Computed values

Calculations on a shorted PbTiO3-based FeCAP (P4mm phase, (001) orientation) with Ag(001) electrodes (16 cation planes thick, ending in TiO2 below and PbO above, fcc Ag strained to fit the film, abrupt single-domain model, polarized toward the top interface, reached by spontaneous reversal from the opposite polarity) with TASK on r2SCAN+rVV10 geometries (remark: not checked against measurements; the electrode is strained by up to 5.0%; sensitive to the k-mesh; a band edge is near the Fermi level in r2SCAN+rVV10, so carriers may spill into the film) yield an out-of-plane electric field Ez inside the film (negative if antiparallel to P) of -3.5 MV/cm.